Compound	Space group	System	Functional	Remark	Result
4H-SiC	P63mc	Co on Si's site, in its lowest form at each charge	DD-r2SCAN	not checked against measurements	lowest eigenvalue of the elastic dipole tensor in charge state 0 (positive for lattice expansion) -0.8 eV; median of the three elastic dipole tensor eigenvalues for the defect with charge 0 (positive when the crystal tends to expand) -0.8 eV; largest principal value of the elastic dipole tensor in charge state 0 (positive for lattice expansion) 8.4 eV
monoclinic hafnia	P2_1/c	pair made of Si incorporated on the Hf sublattice and C incorporated on the O sublattice (Si_Hf–C_O), ground-state structure at each charge state q	DD-r2SCAN	not checked against measurements	lowest principal elastic dipole moment at charge -2 and EF = Ev (positive sign: defect expands the lattice) -12.0 eV; intermediate principal value of the elastic dipole tensor (positive = expansive) for charge state -2, Fermi level at the VBM 8.7 eV; maximum eigenvalue of the elastic dipole tensor Pij for q = -2 and EF = E_VBM (positive = expansive) 18.8 eV